DFT results

crystal & case & method & remark & areal density of contacts from the film's O to the electrode's Ru [per nm²] & shortest length of contacts from the film's O to the electrode's Ru [Å] & mean length of contacts from the film's O to the electrode's Ru [Å] & areal density of contacts from the film's Zr to the electrode's Ru [per nm²] & shortest length of contacts from the film's Zr to the electrode's Ru [Å] & mean length of contacts from the film's Zr to the electrode's Ru [Å] \\
\hline
a shorted capacitor of polar (Pca21) Hf0.5Zr0.5O2 (111) between Ru(0001) electrodes & 6 cation planes thick, ordered alloy, hcp Ru strained to fit the film, abrupt single-domain model, polarization counted from cubic fluorite, with Y in place of all the outermost cations and 1/2 O removed for each outermost cation at its top interface, polarized toward the top interface, at the interface that the polarization points away from & r2SCAN+rVV10 & not checked against measurements & 11.0 & 1.98 & 2.18 & 17.7 & 2.96 & 3.44 \\